Calculated properties

Task: estimate the RPBE-D3//r2SCAN+rVV10 result for ZrCl$_4$ adsorbed at the hydroxylated (111) facet of bixbyite-structured Y$_2$O$_3$ bearing 3.1 bridging OH groups per nm² (coverage 0.52 per nm², intact) (remark: not checked against measurements; at best metastable, as a reacted form is lower in r2SCAN+rVV10; a bond of the surface opens).
Answer: adsorption energy, defined as E(adsorbate/surface) − E(surface) − E(free adsorbate) -2.76 eV

Q: What does DFT (PBEsol) give for polar orthorhombic ZrO$_2$ (space group 29) with cation-site Cr at 18.8% and compensating O vacancies on 4.69% of the O sublattice (stress-free, one quasi-random Zr26Cr6O61 cell) (remark: linear only in small fields)?
A: The one third of the trace of the static dielectric tensor at fixed strain is 26.6, the static dielectric tensor component ε$_{11}$ at fixed strain, with 1 along the long axis a is 22.6, the strain-clamped static dielectric constant ε$_{bb}$ is 26.9 and the clamped static relative permittivity along the polar axis c is 30.2.

Task: estimate the optB88-vdW//rev-vdW-DF2 result for CH$_3$C(C)CHC(CH$_3$)CH$_2$O(ads) → CH$_3$C(C)CHC(CH$_3$)CHO(ads) + H(ads) on the Ru(10$\bar{1}$1) surface (remark: the same calculation in rev-vdW-DF2 missed its lab check).
Answer: reaction barrier measured from the adsorbed reactant 0.66 eV

Task: estimate the rev-vdW-DF2 result for the band of the bend of OH bonded to two Al and Mo (the 3rd highest in wavenumber of 4 such; one mode per cell) at the reacting site after the step O-H* + MoOCl4 → O-MoOCl3* + HCl on hydroxylated α-Al$_2$O$_3$(0001) slab bearing 15.3 bridging OH per square nanometer of surface (1.4 nm² cell) (remark: not checked against measurements; the product may have lower forms).
Answer: infrared intensity I$_⊥$ (per cell, field perpendicular to the surface plane) 0.3 km/mol

Task: estimate the transition-state theory on rev-vdW-DF2//r2SCAN+rVV10 result for bis(ethylcyclopentadienyl)ruthenium adsorbed on a full inhibitor layer of tris(dimethylamino)(methyl)silane (bound by SiMe(NMe2)3 + H* → SiC5H15N2* + C2H7N; 0.7 per nm²) on methylated a-SiO$_2$ representing SiOCH, with surface densities of 2.8 nm⁻² for Si-CH$_3$ and 1.4 nm⁻² for OH (1.45 nm² cell) (remark: not checked against measurements; one patch of a glass that a learned potential made; the slab may have a lower form; with estimated vibrations).
Answer: common logarithm of k$_{des}$ in s⁻¹ for the molecularly adsorbed species leaving intact at 150 °C 12.0

Q: What does r2SCAN ΔSCF give for substitutional niobium on the gallium site (Nb$_{\mathrm{Ga}}$) in wurtzite gallium nitride (charge +2, atom: N with 1 Nb at 1.95 Å and 3 Ga at 2.03 Å, 1.9 Å from the defect) (remark: such values missed their lab check)?
A: The N 1s core-level shift relative to the perfect crystal is 1.25 eV, the initial-state contribution to the N 1s core-level shift relative to the perfect crystal is 1.39 eV and the core-hole screening component of the nitrogen 1s XPS chemical shift vs. the defect-free crystal is -0.14 eV.

Task: estimate the hybrid DFT (HSE06) result for a vacancy on the nitrogen sublattice (V$_{\mathrm{N}}$) in wurtzite aluminum nitride (P6$_3$mc) (charge +2, spin 1/2, about C3v symmetry, nucleus: N with 4 Al at 1.82 to 1.93 Å, 3.17 Å from the atom with the most spin, mean of 3 alike).
Answer: ¹⁴N isotropic hyperfine coupling constant 2.42 MHz, nitrogen-14 anisotropic hyperfine parameter (A∥ − a)/2 0.85 MHz, ¹⁴N nuclear quadrupole coupling constant 0.33 MHz, EFG asymmetry (V$_{xx}$ − V$_{yy}$)/V$_{zz}$ 0.79, integrated spin magnetization in the atom's Voronoi volume 0.016 electrons and s-projected spin magnetization within the atom's PAW sphere 0.001 electrons

Task: estimate the r2SCAN on r2SCAN+rVV10 geometries result for a Cl atom (in Cl3MoO; bonded to Mo, and to 2 Cu of the surface) of the adsorbed product of the step MoOCl4 → MoOCl3* + Cl* on bare Cu(111) (coverage 1.14 per nm²) (remark: may be in another magnetic state; the product may have lower forms).
Answer: Bader charge on Cl in the ground state -0.56 e, Bader charge on Cl in the core-hole state, including the charge of the hole -0.04 e and Bader electrons gained by the adsorbate upon core-hole creation (overestimates the charge transfer) 0.67

Task: estimate the DFT (r2SCAN) result for an O atom (neighbours Ga at 1.90 Å (which has 3 O), Zn at 1.93 Å (3 O), Zn at 2.03 Å (4 O), Zn at 2.22 Å (6 O); 2.54 Å from the defect) at an O vacancy (charge +1; the missing O was bonded to 2 Ga and 2 Zn; nearest metals Ga at 1.8 Å, Ga at 1.8 Å, Zn at 2.3 Å, Zn at 2.4 Å and Zn at 3.5 Å) in a-GaZnO (Ga:Zn = 1:1) (remark: not checked against measurements; a learned potential made the glass; this form is never the stable one in HSE06).
Answer: isotropic ¹⁷O hyperfine constant a$_{iso}$ -78.0 MHz, oxygen-17 principal hyperfine parameter A of smallest magnitude -61.0 MHz, ¹⁷O hyperfine tensor eigenvalue of second-largest magnitude -62.0 MHz and principal ¹⁷O HFCC (largest in magnitude) -110 MHz

Task: estimate the transition-state theory on optB88-vdW//r2SCAN+rVV10 result for the reaction Ru(tmm)(CO)3 → Ru(tmm)(CO)2* + CO (Ru(tmm)(CO)3 = tricarbonyl(trimethylenemethane)ruthenium) at a full inhibitor layer of bis(dimethylamino)dimethylsilane (bound by SiMe2(NMe2)2 + H* → SiC4H12N* + C2H7N; 2.3 per nm²), less one molecule per cell, on hydroxylated monoclinic ZrO$_2$ ($\bar{1}$11) surface with a bridging OH density of 4.5 nm⁻² (1.33 nm² cell, gas at 10 Pa) (remark: not checked against measurements; an unconfirmed saddle; with estimated vibrations).
Answer: log10 of the net rate per site in s⁻¹ at 150 °C, ignoring competing reactions -5.3, log10 of the net rate per site in s⁻¹ at 250 °C, ignoring competing reactions -4.2 and log10 of the net rate per site in s⁻¹ at 350 °C, ignoring competing reactions -3.5

Q: What does HSE06 on r2SCAN geometries give for an O atom (bonded to 3 In and 1 Ga; 3.04 Å from the defect) at interstitial H (charge -1; as H on metal; nearest metals In at 1.9 Å, In at 2.3 Å, In at 2.7 Å, In at 3.2 Å and Ga at 3.4 Å) in amorphous In-Ga oxide (In:Ga = 1:1) (remark: such values missed their lab check; a learned potential made the glass; usually not the lowest form at this charge)?
A: The ¹⁷O quadrupolar coupling constant C_Q is 1.63 MHz.

Task: estimate the r2SCAN-D4//ωB97X-D3(BJ) result for the gas-phase dissociative ionization e⁻ + Si(NMe2)(OMe)2 → Si(NMe2)(OMe) + OCH3⁺ (rearranged) + 2 e⁻ (remark: not checked against measurements).
Answer: 0 K thermochemical threshold energy 10.24 eV

Q: What does transition-state theory on ωB97M(2)//PBE0-D3(BJ) give for the gas-phase reaction SiH3Cl + H2O → SiH2Cl(OH) + H2 (remark: not checked against measurements; the barrier from the reactants' complex may be much higher)?
A: The log10(k$_{obs}$/s⁻¹) under pseudo-first-order conditions, 100 Pa co-reactant, 200 °C is -12.1, the log10(k$_{obs}$/s⁻¹) under pseudo-first-order conditions, 100 Pa co-reactant, 300 °C is -9.4 and the log10(k$_{obs}$/s⁻¹) under pseudo-first-order conditions, 100 Pa co-reactant, 400 °C is -7.5.

Q: What does ωB97M-V//ωB97X-D3(BJ) give for gaseous MoCl3Br2 (name: dibromotrichloromolybdenum) (remark: not checked against measurements; unsure, as CCSD(T) disagrees)?
A: The first vertical ionization energy is 9.38 eV.

Q: What does a collision-limit estimate on r2SCAN-D4//PBE0-D3(BJ) with Lindemann falloff give for the gas-phase reaction Zn(C2H5)Br → ZnBr + C2H5 (remark: not checked against measurements)?
A: The common logarithm of an upper bound to k in s⁻¹ at 300 °C, N$_2$ bath gas at 100 Pa is -6.3.

Q: What does r2SCAN with semicore states give for the 28 Zn atoms in amorphous InGaZnO_x (In/Ga/Zn molar ratio 2/1/2) (defect-free, quenched sample 2) (remark: such values missed their lab check; a learned potential made the glass)?
A: The mean absolute C_Q(⁶⁷Zn) (all sites) is 22.2 MHz, the magnitude of the ⁶⁷Zn quadrupole coupling constant C_Q averaged over the 22 atoms with 4 O nearest neighbors is 23.7 MHz and the magnitude of the ⁶⁷Zn quadrupole coupling constant C_Q averaged over the 6 atoms with 5 O nearest neighbors is 16.6 MHz.

Q: What does B2GP-PLYP-D3(BJ)//ωB97X-D3(BJ) give for dissociative electron capture by gaseous WO$_2$Br to give WO$_2$⁻ and atomic bromine (remark: not checked against measurements; includes a large, rough spin-orbit shift; spin-contaminated)?
A: The 0 K thermochemical threshold energy is 2.34 eV.

Task: estimate the ωB97M-V//ωB97X-D3(BJ) result for loss of O⁻ from gaseous WO(NH$_2$)$_2$⁻ to give W(NH$_2$)$_2$ (remark: not checked against measurements; a ground state's spin is unsure).
Answer: ΔE of dissociation at 0 K 7.05 eV

Q: What does ωB97M-V//ωB97X-D3(BJ) give for the gas-phase dissociation GaCl3(AsH3)⁺ (in loosely held pieces) → GaCl2(AsH3) + Cl⁺ (remark: not checked against measurements; DFT may falsely share the charge between the ion's pieces)?
A: The ΔE of dissociation at 0 K is 7.69 eV.

Task: estimate the rev-vdW-DF2 result for Al$_3$Sc(111) slab, Al/Sc-terminated, with adsorbed atomic H (remark: this method missed its lab check).
Answer: ΔE$_{form}$, H$_2$(g) reference -0.43 eV

Q: What does r2SCAN ΔSCF on r2SCAN+rVV10 geometries give for a surface N atom (bonded to 2 H and Si, and to Hf of the adsorbate; 0.1 Å above the adsorbate-free surface's top heavy atom) beside the adsorbed product of the step N-Hf(NH2)(NMe2)2* + NH3 → N-Hf(NH2)2(NMe2)* + HNMe2 (earlier: Hf(NMe2)4 binds at N-H and loses NMe2 as HNMe2, then NH3 replaces the grafted group's NMe2 with NH2, releasing HNMe2) on β-Si$_3$N$_4$(0001) slab terminated by 6.0 NH$_2$ and 6.0 NH per square nanometer of surface (coverage 0.67 per nm²) (remark: its lab check passed, but had no case like this; the product may have lower forms)?
A: The N 1s binding energy (referenced to the vacuum level of the adsorbate-free surface, calibrated to one measured line) is 402.63 eV, the XPS chemical shift of N 1s from the substrate component is 2.21 eV, the N 1s CLS in the initial-state approximation, relative to the substrate peak is 1.43 eV and the ΔBE_final(N 1s) vs. substrate peak is 0.78 eV.

Q: What does DFT-LDA give for an antiparallel two-layer stack with HfS$_2$ below, PtSe$_2$ above and atomic planes ordered AbC AcB from the bottom up (sites lettered from the bottom, anions in capitals, strained to a common lattice) (remark: not checked against measurements)?
A: The interlayer distance between facing atomic planes is 2.887 Å, the dipole potential step (upper vacuum relative to lower vacuum) is -12.2 mV, the rigid-layer shear mode frequency is 15.1 cm⁻¹ and the interlayer breathing mode frequency in the rigid-layer approximation is 31.2 cm⁻¹.

Task: estimate the rev-vdW-DF2 result for CHCHCHCH on Si-terminated hexagonal MoSi$_2$(10$\bar{1}$1).
Answer: minimum adsorbate–surface C–Si distance 1.86 Å, minimum adsorbate–surface C–Mo distance 2.39 Å, maximum C-H bond length within the adsorbate 1.11 Å and longest carbon-carbon bond length in the adsorbate 1.52 Å

Task: estimate the ωB97M-V//ωB97X-D3(BJ) result for gaseous MoCpMe(CO)3 (name: tricarbonyl(cyclopentadienyl)(methyl)molybdenum) (remark: not checked against measurements; spin-contaminated).
Answer: E(neutral) − E(anion) at the rearranged anion geometry 2.61 eV

Task: estimate the optB88-vdW//rev-vdW-DF2 result for the reaction Al(acac)I2* → AlI2* + acac* on Al-terminated θ-CuAl2(001) (acac: acetylacetonate) (remark: the same calculation in rev-vdW-DF2 missed its lab check; an adsorbate has partly split; DFT didn't follow the whole path).
Answer: reaction barrier measured from the adsorbed reactant 1.03 eV

Task: estimate the HSE06 on r2SCAN geometries result for an O atom (bonded to 1 In and 2 Ga at 1.87 to 2.15 Å) in InGaZnO$_4$ quenched into the amorphous state at 270 K ps⁻¹ (defect-free, quenched sample 8) (remark: such values missed their lab check; a learned potential made the glass).
Answer: ¹⁷O quadrupolar coupling constant C_Q 5.90 MHz

Task: estimate the DFT (r2SCAN) result for a Zn atom (bonded to 4 O; 3.83 Å from the defect) at interstitial H (charge +1; as a hydroxyl; nearest metals Zn at 2.3 Å, Zn at 2.3 Å, Zn at 2.5 Å, Zn at 2.5 Å and In at 2.6 Å) in amorphous In-Zn oxide (In:Zn = 1:3) (remark: such values missed their lab check; a learned potential made the glass).
Answer: ⁶⁷Zn C_Q 17.7 MHz and electric-field-gradient (EFG) asymmetry η 0.76

Q: What does RPBE + defect scattering theory give for substitutional copper on the titanium site (Cu$_{\mathrm{Ti}}$) in titanium trialuminide (Al$_3$Ti) (I4/mmm) (D022 structure) (remark: not checked against measurements)?
A: The average residual resistivity per at.% over crystal directions, dilute limit is 45.0 μΩ cm per at.%.

Q: What does DFT (r2SCAN) give for an O atom (bonded to 2 Ga and 1 Zn; 2.38 Å from the defect) at an O vacancy (charge +2; the missing O was bonded to 4 Zn; nearest metals Zn at 2.2 Å, Zn at 2.6 Å, Zn at 3.0 Å, Ga at 3.1 Å and Zn at 3.2 Å) in a-GaZnO (Ga:Zn = 1:2) (remark: such values missed their lab check; a learned potential made the glass)?
A: The ¹⁷O quadrupolar coupling constant C_Q is 4.16 MHz and the electric-field-gradient (EFG) asymmetry η is 0.51.

Task: estimate the DFT-LDA result for AlN (wurtzite), In content 33.3% of cation sites (stress-free, one quasi-random Al32In16N48 cell).
Answer: static relative permittivity ε$_r$ normal to c at constant strain 9.40 and static relative permittivity ε$_r$ along c at constant strain 10.75

Q: What does PBE0-D3(BJ)/SMD//B3LYP-D4 with 12 explicit outer waters give for the aqueous equilibrium [CoF5(H2O)]²⁻ ⇌ [CoF5(OH)]³⁻ + H⁺ (remark: the same calculation in ωB97M-V/SMD missed its lab check; the method's mean absolute error on like measurements is 2.2 log units; a species may have a lower form)?
A: The acidity constant pK_a at 25 °C is 2.0.

Task: estimate the r2SCAN+rVV10 result for one Bi atom on free-standing monolayer GaS with one S vacancy in the upper face (where it lands from below).
Answer: Bader partial charge of bismuth 0.06 e, Hirshfeld magnetic moment of Bi 2.75 μB, N↑ − N↓ 3 μB and r$_{min}$(Bi–S) 3.80 Å